First-principles data

LC-ωPBE run on dangling bond on a Si atom with two Si-Ge bonds and one Si-O bond near the interface of a HfO2/SiO2 gate stack on Si0.75Ge0.25(001) pseudomorphically strained to Si, 0.4 Å into the Si0.75Ge0.25 from interface 4, the lower (001) face of Si0.75Ge0.25 against SiO2, total charge 0, reaction: Si• + H2 → Si-H + H (remark: one path at one site in one model; the same calculation in HSE06 missed its lab check) finished: reaction energy from isolated reactants to isolated products = 0.76 eV
r²SCAN+rVV10 run on undercoordinated Si atom with three O neighbours near the interface in model 2 of SiO2 on Si(001), 2.6 Å into the amorphous SiO2 from interface 1, total charge 0, reaction: Si• + HCl → Si-Cl + H (remark: one path at one site in one model; not checked against measurements) finished: reaction energy from isolated reactants to isolated products = -0.22 eV